Computed values

crystal	symmetry	case	theory	remark	result
SiH2I adsorbed on Si-terminated MnP-type RhSi(011) (axes b < a < c) precovered with 4.4 PF3 per nm²	-	supercell area of 1.58 nm²	RPBE//rev-vdW-DF2	the same calculation in rev-vdW-DF2 missed its lab check on clean surfaces	energy of formation from SiH4(g), HI(g) and H2(g) 0.25 eV; adsorption energy penalty vs. the clean surface (positive = weaker binding) 1.70 eV
cubic Y2O3	No. 206	defect pair of Ge incorporated on the Y sublattice and an O self-interstitial (Ge_Y–O_i), charge 0, spin 1/2, on the Y site with 6 O at a mean 2.28 Å, about C1 symmetry, nucleus: Y with 7 O at 2.18 to 2.61 Å, 2.18 Å from the atom with the most spin	PBEsol on HSE06 geometries	this charge is never the stable one	Voronoi atomic spin population ρ -0.007 electrons
MFM capacitor at V = 0 (film: Pca21 Hf0.5Zr0.5O2 (001), both electrodes: TiN (111) with N termination)	-	8 cation layers, ordered alloy, rock-salt TiN strained to match the film, abrupt interfaces, single domain, polarization referenced to cubic fluorite	PBEsol with a finer k-mesh on r²SCAN+rVV10 geometries	the same calculation in HSE06 missed its lab check; an electrode reconstructed	Φ_n (P pointing away from the interface) 2.42 eV; φ_Bn at the interface where P points from the film into the electrode 3.87 eV; hole injection barrier at the electrode from which the polarization points away 1.66 eV; p-type Schottky barrier with polarisation pointing towards the interface 0.21 eV
a-In2O3	-	O atom (neighbours In at 2.08 Å (which has 4 O), In at 2.11 Å (5 O), In at 2.17 Å (6 O)), pristine structure from quench run 7	r²SCAN ΔSCF	not checked against measurements; a learned potential made the glass	O 1s core-level shift (CLS) from the mean O binding energy in the pristine film -0.25 eV
the reaction SiH3Cl* → SiH3* + Cl* on Si-terminated CoSi2(111) precovered with 1.3 iPr-amd per nm²	-	1.49 nm² cell, iPr-amd: N,N'-diisopropylacetamidinate	harmonic transition-state theory on RPBE//rev-vdW-DF2	the reactant is unbound in this method, so this means little	log10 of the forward rate coefficient in s⁻¹ at 200 °C -2.9; log10 of the forward rate coefficient in s⁻¹ at 300 °C -0.3; log10 of the forward rate coefficient in s⁻¹ at 400 °C 1.6
ZrSSe/HfSe2 stack with the upper layer slid 5/12 of the long diagonal away from AbC CbA stacking, ZrSSe uppermost in S-Zr-Se order from the bottom	-	site labels read bottom to top with capitals for anions, layers strained to one common lattice, AbC AcB stacking at 1/3	r²SCAN+rVV10	not checked against measurements	stacking energy ΔE_stack relative to the AbC AcB registry 6.58 meV per unit cell; d_int (distance between the layers' facing atomic planes) 3.182 Å; potential step (top vacuum minus bottom vacuum) -63.7 mV
4H-SiC	-	defect pair of O incorporated on the C sublattice and Sc incorporated on the Si sublattice (O_C–Sc_Si), C_h–Si_k site pair, total magnetization 0 μ_B (q = +1) and 1 μ_B (q = 0)	r²SCAN + one-dimensional multiphonon theory with HSE06 coupling	from an extrapolated curve; near or past the s-wave limit, so it only shows fast capture; such values missed their lab check badly, and real capture can be far faster	electron capture cross-section σ_n at 300 K via direct multiphonon emission, defect charge q = +1 before capture 5.8e-14 cm²
rutile GeO2	P42/mnm	N on O's site next to N on O's site, in its lowest form at each charge	DD-r²SCAN	not checked against measurements	defect relaxation volume in charge state +2 at E_F = E_VBM 11.4 Å3; relaxation volume for q = +2, E_F at the CBM 28.1 Å3; change in formation energy per unit tensile biaxial strain in the (001) plane for charge state +2 with the Fermi level at the valence band maximum -265 meV/%; strain derivative of the defect formation energy for uniaxial stress along [100] (tensile strain positive), charge state +2, E_F at the VBM, minimum over defect orientations -93 meV/%; max. dE_f/dε over orientations (uniaxial stress ∥ [100], tensile ε > 0, q = +2, E_F = E_VBM) -46 meV/%
clean c-TaN(100) with a distorted structure	-	O atom (bonded to N, and to Ta of the surface) of intact adsorbed NO, coverage = 0.65/nm2	RPBE ΔSCF on r²SCAN+rVV10 geometries	not checked against measurements; the thin slab distorts; the surface is metastable, as it has a lower form; the slab is probably too thin, so it may be 0.4 eV off; a bond of the surface opens	XPS chemical shift of O 1s vs. O bonded to 2 H in H2O(g) (adsorbate-free surface work function added) -4.85 eV
hydroxylated α-phase Al2O3(0001) at 15.3 bridging OH per nm²	-	reaction O-H* + Sn(iPr)(NMe2)3 → O-Sn(iPr)(NMe2)2* + HNMe2 (first ligand exchange), cell area 1.37 nm²	rev-vdW-DF2//r²SCAN+rVV10	r2SCAN+rVV10 missed its lab check on barriers; the saddle may be that of another motion	intrinsic activation energy (adsorbed state to transition state) 0.62 eV; TS energy relative to isolated reactants -0.58 eV; ΔE‡_rev (adsorbed products → TS) 0.02 eV
the reaction MoO2Cl2* → MoOCl2* + O* on Mo(321) precovered with 7.2 CO per nm²	-	1.11 nm² cell	optB88-vdW//rev-vdW-DF2	the same calculation in rev-vdW-DF2 missed its lab check on clean surfaces' barriers; the layer rearranges into a higher form than its reference, and a lower one may exist	transition-state level on the energy profile, with the gas-phase reactant as zero -4.07 eV; ΔE_TS relative to the clean surface (gas-phase reference for both) 1.74 eV
anosovite-type Ta3N5	-	Pt incorporated on the Ta sublattice (Pt_Ta), Wyckoff position 8f, coordinated by 6 N at 2.09 Å on average	r²SCAN	-	Bader charge of the Pt atom in charge state +3 0.99 e; Bader charge of the Pt atom in charge state -1 1.21 e; Bader charge of the Pt atom in charge state -3 0.62 e
RuSi	No. 221	Al in solid solution, element-rich limits at μ_i = μ_i(pure element) or where a vacancy formation energy reaches zero, other compounds neglected	r²SCAN	not checked against measurements	equilibrium activation energy for diffusion by the interstitial mechanism, relative to its most stable site (Ru-rich limit) 9.01 eV; equilibrium activation energy for diffusion by the interstitial mechanism, relative to its most stable site (Si-rich limit) 8.74 eV
RhCl(CO)2 adsorbed on the Rh(211) surface precovered with 10.3 × 10^14 B atoms/cm²	-	supercell area of 1.07 nm²	optB88-vdW//rev-vdW-DF2	the same calculation in rev-vdW-DF2 missed its lab check on clean surfaces; it may split as it lands; an adsorbed state may be short-lived	adsorption energy penalty vs. the clean surface (positive = weaker binding) 0.30 eV
O diffusion along the Σ5 (310)[001] symmetric tilt grain boundary in bcc Nb	-	-	GGA-PBEsol	the same calculation in r2SCAN missed its lab check	oxygen interstitial migration energy in the [001] direction 0.42 eV; oxygen interstitial migration energy in the [1-30] direction 0.42 eV
diamond cubic Si	-	defect pair of As at a substitutional site and Ni at an interstitial site (As_Si–Ni_i), total spin moment of 0 μB in the +1 charge state and 1 μB in the 0 charge state	HISS	the pair isn't bound at some charges; depends on the cell's size; such barriers missed their lab check, and real ones can be far lower	Marcus barrier for electron capture in charge state +1 0.00 eV